Computed values

With DFT-HSE06, we obtain for near-interfacial V_O in an amorphous La₂O₃/HfO₂ bilayer, both layers amorphous (z = 2.2 Å into a-HfO₂ (z = 0 at interface 2), bonding neighbors: 4 Hf, E_F = 0 at the a-La₂O₃ VBM, O₂ molecules as chemical potential reference) (remark: one site in one model; not checked against measurements) a formation energy (charge +1) of 3.02 eV, a formation energy (charge 0) of 6.25 eV, a formation energy (charge -1) of 10.33 eV and a formation energy (charge -2) of 14.40 eV.
With ωB97M-V/SMD//B3LYP-D4, we obtain for the second transition state (TS2) on the pathway in which HF₂⁻ attacks Y(OH)₂(H₂O)-OY(OH)₂(H₂O) (a cluster representing Y₂O₃) in water and breaks its Y–O bond (3 further explicit waters, etchant at 1 mol/L, a path on which the metal first binds the new group; at this point: Y-F forms) an intrinsic atomic orbital charge on the central Y of 1.40 e.
Calculations on the reaction 1/2 H2(g) → H(surface) on H-terminated Ge(110) (one H per top Ge atom) with 4.4 H per nm² additionally adsorbed (1.36 nm^2 surface supercell) with RPBE//r2SCAN+rVV10 (remark: r2SCAN+rVV10 missed its lab check on metals; a rebuilt layer, which a real surface needn't reach) yield a mean reaction energy (from zero up to this coverage) of 0.23 eV.
With ωB97X-D3(BJ), we obtain for the gas-phase ligand exchange Ru(acac)2(CO)2 + SiH(CH3)3 → RuH(acac)(CO)2 + Si(CH3)3(OC(CH3)(CHC(CH3)(O))) (acac: acetylacetonate) a reaction entropy at 298 K and 1 bar of 44.3 J/(mol K) and a zero-point contribution to the reaction enthalpy of -2.2 kJ/mol.
Calculations on a rhodium substitutional on hafnium (RhHf) in HfZrO₄ (hafnium zirconate) [Pc] (spin state with total moment 1 μB for defect charge -2 and 0 μB for defect charge -3, metastable form of the defect at charge -3) with HISS (remark: a lower electronic state was found; the host also self-traps holes; such values missed their lab check) yield a vertical emission energy if radiative (hole capture at charge -3) of 4.08 eV.
With DFT (LDA), we obtain for an antiparallel bilayer of CdBr2 in AbC CbA stacking (sites lettered from the bottom, anions in capitals) (remark: not checked against measurements) an energy relative to AbC AcB stacking of 51.30 meV per unit cell and an interlayer spacing between the facing atomic planes of 3.727 Å.
With transition-state theory on r2SCAN+rVV10, we obtain for the reaction Si-O + HCl → Si-Cl + H-O of one molecule with one Si-O bond in low-density amorphous SiO₂ network (single 1.62 Å bond picked for low TS energy, attacked Si 4-fold coordinated by O, leaving O 2-fold coordinated by Si, bond angle at that O 129°) (remark: not checked against measurements; the glass is a bond-switching model; the attacked bond doesn't fully break; no tunnelling or back reaction) a log10 of the prefactor in s⁻¹ (including the zero-point term, 25 °C) of 12.3, a log10 of the rate constant in s⁻¹ (once the molecule is beside the bond, 400 °C) of 4.7, a log10 of the rate per bond in s⁻¹ (in equilibrium with the gas at 1 bar, 400 °C) of 0.8, a log10 of the prefactor in s⁻¹ (including the zero-point term, 400 °C) of 11.8, a log10 of the rate constant in s⁻¹ (once the molecule is beside the bond, 900 °C) of 7.5 and a log10 of the rate per bond in s⁻¹ (in equilibrium with the gas at 1 bar, 900 °C) of 2.9.
Calculations on a strontium–nitrogen defect pair (SrZr–NO) in monoclinic zirconium(IV) oxide [P2₁/c] (charge +3, on the O site with 3 Zr at 2.05 to 2.16 Å, atom: O with 1 N at 1.27 Å, 2 Zr at 2.27 to 2.60 Å and 1 Sr at 2.41 Å, 1.3 Å from the defect) with DFT-r2SCAN yield a Bader charge of O (ground state) of -0.73 e and a change in the Bader charge of O (from the perfect crystal) of 0.57 e.
Calculations on the H-transfer step from adsorbed OC(O)CHC(O)O to the Pt(111) surface, OC(O)CHC(O)O* → OC(O)CC(O)O* + H* with harmonic transition-state theory on optB88-vdW//rev-vdW-DF2 (remark: the same calculation in rev-vdW-DF2 missed its lab check on barriers) yield a log10 of the forward rate constant in s⁻¹ (200 °C) of 5.7, a log10 of the forward rate constant in s⁻¹ (300 °C) of 7.1, a log10 of the forward rate constant in s⁻¹ (400 °C) of 8.1 and a log10 of the backward rate constant in s⁻¹ (300 °C, per site at unit coverages) of 6.8.
Calculations on the gas-phase dissociative ionization e⁻ + Nb(NMe2)2 → Nb(NMe2) + NMe2⁺ (rearranged) + 2 e⁻ with ωB97M-V//ωB97X-D3(BJ) (remark: not checked against measurements) yield a thermochemical threshold energy at 0 K of 9.29 eV.
Calculations on GaP (space group F-43m) doped with 7.7×10²⁰ cm⁻³ Sn occupying 3.12% of the Ga sublattice (neutral dopants arranged periodically, fixed undoped r2SCAN cell, without spin-orbit interaction) with LAK on r2SCAN geometries (remark: not checked against measurements) yield a Fermi level above the conduction band edge (undoped host with as many electrons in rigid bands) of 0.212 eV and a density of states at the Fermi level (undoped host with as many electrons in rigid bands) of 5.9e+21 per eV per cm³.
Calculations on the etch step (*O)(*Si)(*SiF)SiF + F2(g) → (*O)(*Si)SiF2 + *SiF2 (F2 breaking the Si-Si dimer bond; O inserted in one of its back bonds) on (2×1)-reconstructed Si(100) surface with each dimer atom capped by a single F (supercell cross-section 1.18 nm²) with r2SCAN+rVV10 (remark: not checked against measurements) yield a reaction energy (from the separated reactants to the product) of -8.93 eV.